compound, space group, method, remark, E_form [eV per atom]
La2GeMoN4, P-6m2, LAK, -, -0.37
orthorhombic Ag₃Cu₃Sn₂, Pmm2, PBE+SOC, doubtful: it includes the strain energy of another functional's geometry, 0.13